r2SCAN+U gives FeAlO3 (C2/m) an elastic shear modulus of 71 GPa and an E-modulus of 188 GPa.

r2SCAN+rVV10 predicts that InSn₂As(011) surface (Pmmn) has a surface energy σ of 0.7 J/m2.